First-principles data

MgCoPt2B [P4/mmm], on the lattice of MgCoNi2B
functional: DFT-r2SCAN
elastic constant C11: 883.2 GPa
elastic constant C12: 307.4 GPa
elastic constant C44: 105.0 GPa
largest spin moment on one atom: 0.000 μB
Poisson's ratio (Hill average): 0.331
longitudinal speed of sound in a polycrystal: 6.083 km/s